{"formula": "monoclinic hafnium oxide", "sg": "P2_1/c, monoclinic", "case": "interstitial N neighboring interstitial N, charge -2, on the O site with 3 Hf at 2.04 to 2.14 Å, atom: O with 4 Hf at 2.10 to 2.57 Å, 2 N at 2.31 to 2.65 Å and 3 O at 2.39 to 2.56 Å, part of the defect", "xc": "PBEsol ΔSCF on r²SCAN geometries", "remark": "such values missed their lab check", "core-level O 1s binding-energy shift (relative to the mean over O's sites in the perfect crystal) [eV]": -1.33}
{"formula": "a-InGaZnO4 at a low density of 5.53 g/cm³", "case": "O atom (neighbours Zn at 1.91 Å (which has 4 O), Zn at 2.04 Å (5 O), Zn at 2.06 Å (4 O), In at 2.14 Å (6 O)), defect-free, quenched sample 1", "xc": "LAK ΔSCF on r²SCAN geometries", "remark": "not checked against measurements; a learned potential made the glass", "core-level O 1s binding-energy shift (relative to its element's mean in the defect-free film) [eV]": 0.17}
{"formula": "H/Si(100)-(2×1) (1 ML, one H per dimer atom)", "case": "O atom (in C2H5O; bonded to C, and to Si of the surface) of reacted MeCHO (turned into C2H5O (with H from the slab, on Si)), coverage 0.85 per nm²", "xc": "PBEsol ΔSCF on r²SCAN+rVV10 geometries", "remark": "not checked against measurements; other products may be lower", "core-level O 1s binding-energy shift (relative to O bonded to C in gaseous MeCHO) [eV]": -2.27}
{"formula": "(111) surface of iridium with 25% of its fcc hollows occupied by oxygen in a 2×2 superstructure", "case": "O atom (in CO; bonded to C) of reacted Mo(CO)6 (split into C5MoO5 (on Ir and O) and CO (on Ir)), coverage 0.98 per nm²", "xc": "PBEsol ΔSCF on r²SCAN+rVV10 geometries", "remark": "not checked against measurements; other products may be lower", "core-level O 1s binding-energy shift (relative to O bonded to C in gaseous hexacarbonylmolybdenum, after adding the adsorbate-free surface's work function) [eV]": -3.69}
{"formula": "non-crystalline In–Ga–Zn oxide with [In]:[Ga]:[Zn] = 2:1:2", "case": "O atom (of a hydroxyl; neighbours Zn at 1.96 Å (which has 4 O), Zn at 2.28 Å (5 O), In at 2.53 Å (6 O); H at 0.968 Å; 0.97 Å from the defect) at interstitial H (charge -1; as a hydroxyl; nearest metals Zn at 2.5 Å, In at 2.6 Å, Ga at 2.6 Å, Zn at 2.6 Å and Zn at 2.7 Å)", "xc": "HSE06 ΔSCF on r²SCAN geometries", "remark": "a learned potential made the glass; it may ionize in a larger cell; metals trap two of the electrons, and in HSE06 such forms are almost never as stable as charge +1; without the cell's charged background, about 0.2 eV higher per unit of positive charge", "core-level O 1s binding-energy shift (relative to its element's mean in the defect-free film) [eV]": 0.43}
{"formula": "bare, unpassivated (100) TiN", "case": "O atom (bonded to C, and to Ti of the surface) of intact adsorbed MeCHO, coverage 0.86 per nm²", "xc": "PBEsol ΔSCF on r²SCAN+rVV10 geometries", "remark": "not checked against measurements", "core-level O 1s binding-energy shift (relative to O bonded to C in gaseous MeCHO, after adding the adsorbate-free surface's work function) [eV]": -5.05}
{"formula": "clean (110) surface of molybdenum", "case": "O atom (bonded to C, and to 3 Mo of the surface) of intact adsorbed tBuCOOH, coverage 0.89 per nm²", "xc": "PBEsol ΔSCF on r²SCAN+rVV10 geometries", "remark": "not checked against measurements", "core-level O 1s binding-energy shift (relative to O bonded to C in gaseous tBuCOOH, after adding the adsorbate-free surface's work function) [eV]": -1.14}
{"formula": "amorphous Al2O3 film on amorphous SiO2", "case": "O atom (bonded to 2 Si at 1.61 to 1.62 Å with an angle of 150°; 2.3 Å from the defect's centre; 6.5 Å into the amorphous SiO2 from the interface) at an O vacancy (charge +1; spin moment 1 μB; 5.9 Å into the amorphous SiO2 from the interface) in a stack", "xc": "HSE06 ΔSCF", "remark": "atoms' shifts narrowly missed their lab check; one small model of the interface; the mean of any spin-split line; includes this model's interface dipole", "core-level O 1s binding-energy shift (relative to the mean line inside the amorphous Al2O3 without the defect) [eV]": 1.39}
{"formula": "amorphous In-Ga mixed oxide with a molar In-to-Ga ratio of 1:1", "case": "O atom (neighbours Ga at 1.93 Å (which has 5 O), In at 2.18 Å (6 O), In at 2.19 Å (7 O), In at 2.36 Å (6 O); 2.48 Å from the defect) at interstitial H (charge -1; as H on metal; nearest metals Ga at 1.7 Å, In at 2.0 Å, Ga at 2.7 Å, In at 3.3 Å and In at 3.3 Å)", "xc": "HSE06 ΔSCF on r²SCAN geometries", "remark": "not checked against measurements; a learned potential made the glass; usually not the lowest form at this charge; without the cell's charged background, about 0.2 eV higher per unit of positive charge", "core-level O 1s binding-energy shift (relative to its element's mean in the defect-free film) [eV]": -0.80}
{"formula": "non-crystalline In–Ga–Zn oxide with [In]:[Ga]:[Zn] = 4:2:3", "case": "O atom (neighbours Ga at 1.84 Å (which has 3 O), Zn at 1.90 Å (4 O), In at 2.08 Å (5 O); 2.02 Å from the defect) at an O vacancy holding one H (charge +1; as H on metal; the missing O was bonded to 2 In and 2 Ga; nearest metals Ga at 1.8 Å, Ga at 2.1 Å, In at 2.5 Å, In at 2.5 Å and Zn at 3.2 Å)", "xc": "HSE06 ΔSCF on r²SCAN geometries", "remark": "not checked against measurements; a learned potential made the glass; without the cell's charged background, about 0.2 eV higher per unit of positive charge", "core-level O 1s binding-energy shift (relative to its element's mean in the defect-free film) [eV]": 0.33}
{"formula": "wurtzite ZnO", "sg": "P63mc", "case": "N on O's site next to interstitial Zn, charge +1, atom: O with 5 Zn at 2.01 to 2.32 Å, 2.3 Å from the defect", "xc": "r²SCAN ΔSCF", "remark": "such values missed their lab check", "core-level O 1s binding-energy shift (relative to the perfect crystal) [eV]": 0.57, "initial-state part of the O 1s shift (relative to the perfect crystal) [eV]": 0.78, "final-state (screening) part of the O 1s shift (relative to the perfect crystal) [eV]": -0.21}
{"formula": "amorphous SiO2 surface with OH at an areal density of 4.1 nm⁻²", "case": "O atom (in C3H9O3Si; bonded to C and Si; accepting an H bond from O) of the adsorbed product of the step O-H* + SiPh(OMe)3 → O-Si(OMe)3* + C6H6, coverage 0.69 per nm²", "xc": "HSE06 ΔSCF on r²SCAN+rVV10 geometries", "remark": "not checked against measurements; one small patch, and a learned potential made the glass; the surface is metastable, as it has a lower form; the product may have lower forms", "core-level O 1s binding-energy shift (relative to O bonded to C and Si in gaseous SiPh(OMe)3) [eV]": 0.72}
{"formula": "monoclinic HfO2(001) on amorphous SiO2", "case": "O atom (bonded to 1 Si at 1.71 Å and 2 Hf at 2.07 to 2.16 Å; 3.0 Å from the defect's centre; 0.2 Å into the monoclinic HfO2 from the interface) at interstitial H (charge +1; 2.2 Å into the amorphous SiO2 from the interface) in a stack", "xc": "r²SCAN ΔSCF on HSE06 geometries", "remark": "atoms' shifts narrowly missed their lab check; one small model of the interface; includes a wider rearrangement of the stack", "core-level O 1s binding-energy shift (relative to the same atom without the defect) [eV]": 2.07}
{"formula": "anatase (titanium dioxide)", "case": "F on the O site, charge +1, atom: O with 3 Ti at 1.82 to 2.03 Å, 3.8 Å from the defect", "xc": "HSE06 ΔSCF on r²SCAN geometries", "remark": "such values missed their lab check", "core-level O 1s binding-energy shift (relative to the perfect crystal) [eV]": 0.41}
{"formula": "non-crystalline In–Ga–Zn oxide with [In]:[Ga]:[Zn] = 1:4:1", "case": "O atom (neighbours Ga at 1.86 Å (which has 4 O), Ga at 2.02 Å (6 O), Ga at 2.13 Å (5 O), Ga at 2.20 Å (4 O); 2.82 Å from the defect) at an O vacancy holding two H (charge 0; as two H on metals; the missing O was bonded to 1 In and 2 Ga; nearest metals Ga at 2.1 Å, Ga at 2.4 Å, In at 2.5 Å, Ga at 2.9 Å and Ga at 3.3 Å)", "xc": "LAK ΔSCF on r²SCAN geometries", "remark": "not checked against measurements; a learned potential made the glass", "core-level O 1s binding-energy shift (relative to its element's mean in the defect-free film) [eV]": -0.12}
{"formula": "SiO2 on Si(110)", "case": "O atom (bonded to 2 Si at 1.61 Å with an angle of 152°; 2.2 Å from the defect's centre; 2.2 Å into the amorphous SiO2 from the interface) at an O vacancy (charge 0; 0.2 Å into the amorphous SiO2 from the interface) in a stack", "xc": "PBEsol ΔSCF on HSE06 geometries", "remark": "atoms' shifts narrowly missed their lab check; one small model of the interface", "core-level O 1s binding-energy shift (relative to the mean line inside the amorphous SiO2 without the defect) [eV]": -0.35, "initial-state part of the O 1s shift (relative to the mean line inside the amorphous SiO2 without the defect) [eV]": 0.18, "final-state (screening) part of the O 1s shift (relative to the mean line inside the amorphous SiO2 without the defect) [eV]": -0.53}
{"formula": "HfO2 layer on the (0001) surface of GaN", "case": "O atom (bonded to 4 Hf at 2.16 to 2.28 Å; 1.6 Å into the amorphous HfO2 from the interface at the N face (000-1) of GaN) in a stack", "xc": "PBEsol ΔSCF on HSE06 geometries", "remark": "atoms' shifts narrowly missed their lab check; one small model of the interface", "core-level O 1s binding-energy shift (relative to the mean line inside the amorphous HfO2) [eV]": 0.42, "initial-state part of the O 1s shift (relative to the mean line inside the amorphous HfO2) [eV]": 0.53, "final-state (screening) part of the O 1s shift (relative to the mean line inside the amorphous HfO2) [eV]": -0.11}
{"formula": "amorphous HfO2 film on amorphous In3GaZn2O8", "case": "O atom (bonded to 3 Hf at 2.04 to 2.15 Å; 4.3 Å into the amorphous HfO2 from the interface) in a stack", "xc": "PBEsol ΔSCF on HSE06 geometries", "remark": "atoms' shifts narrowly missed their lab check; one small model of the interface; includes this model's interface dipole", "core-level O 1s binding-energy shift (relative to the mean line inside the amorphous In3GaZn2O8) [eV]": -0.05, "initial-state part of the O 1s shift (relative to the mean line inside the amorphous In3GaZn2O8) [eV]": -0.33, "final-state (screening) part of the O 1s shift (relative to the mean line inside the amorphous In3GaZn2O8) [eV]": 0.28}
{"formula": "amorphous Al2O3 on amorphous InGa3Zn2O8", "case": "O atom (bonded to 1 H at 0.97 Å, 1 Ga at 1.86 Å and 1 In at 2.31 Å; bonded to the added H; 3.8 Å into the amorphous InGa3Zn2O8 from the interface) at a Ga vacancy with added 2 H (charge -1; 2.4 Å into the amorphous InGa3Zn2O8 from the interface) in a stack", "xc": "HSE06 ΔSCF", "remark": "atoms' shifts narrowly missed their lab check; one small model of the interface; includes a wider rearrangement of the stack", "core-level O 1s binding-energy shift (relative to the mean line inside the amorphous InGa3Zn2O8 without the defect) [eV]": 0.85}
{"formula": "wurtzite AlN", "sg": "P63mc", "case": "B on Al's site next to O on N's site, charge -1, atom: O with 3 Al at 1.81 to 1.83 Å, part of the defect", "xc": "r²SCAN ΔSCF", "remark": "such values missed their lab check", "core-level O 1s binding-energy shift (relative to O on N's site at charge +1) [eV]": -2.14, "initial-state part of the O 1s shift (relative to O on N's site at charge +1) [eV]": -2.42, "final-state (screening) part of the O 1s shift (relative to O on N's site at charge +1) [eV]": 0.28}
{"formula": "non-crystalline In–Ga–Zn oxide with [In]:[Ga]:[Zn] = 1:3:2", "case": "O atom (neighbours Ga at 1.86 Å (which has 4 O), Zn at 2.09 Å (4 O), In at 2.13 Å (5 O), In at 2.39 Å (6 O)), defect-free, quenched sample 2", "xc": "LAK ΔSCF on r²SCAN geometries", "remark": "not checked against measurements; a learned potential made the glass", "core-level O 1s binding-energy shift (relative to its element's mean in the defect-free film) [eV]": -0.25}
{"formula": "HfO2/N-incorporated SiO2 on (001) silicon", "case": "O atom (bonded to 2 Hf at 1.94 to 1.97 Å with an angle of 148°; 1.5 Å into the amorphous HfO2 from the SiO2/HfO2 interface nearest the channel's upper face) in a stack", "xc": "r²SCAN ΔSCF on HSE06 geometries", "remark": "atoms' shifts narrowly missed their lab check; one small model of the interface; includes this model's interface dipole", "core-level O 1s binding-energy shift (relative to the mean line inside the amorphous SiO2 on the channel's upper face) [eV]": -2.00}
{"formula": "bare cubic TaN(100), distorted", "case": "O atom (bonded to H and C, and to Ta of the surface) of intact adsorbed acetic acid, coverage 0.65 per nm²", "xc": "r²SCAN ΔSCF on r²SCAN+rVV10 geometries", "remark": "not checked against measurements; the thin slab distorts; the surface is metastable, as it has a lower form; the slab is probably too thin, so it may be 0.4 eV off; at best metastable, as a reacted form is lower", "core-level O 1s binding-energy shift (relative to O bonded to H and C in gaseous AcOH, after adding the adsorbate-free surface's work function) [eV]": -3.20, "initial-state part of the O 1s shift (relative to O bonded to H and C in gaseous AcOH, after adding the adsorbate-free surface's work function) [eV]": 0.00, "final-state (screening) part of the O 1s shift (relative to O bonded to H and C in gaseous AcOH, after adding the adsorbate-free surface's work function) [eV]": -3.20}
{"formula": "clean (0001) surface of ruthenium", "case": "O atom (in CO; bonded to C) of reacted COS (split into CO (on Ru) and S (on Ru)), coverage 0.99 per nm²", "xc": "PBEsol ΔSCF on r²SCAN+rVV10 geometries", "remark": "not checked against measurements; other products may be lower", "core-level O 1s binding-energy shift (relative to O bonded to C in gaseous COS, after adding the adsorbate-free surface's work function) [eV]": -3.48}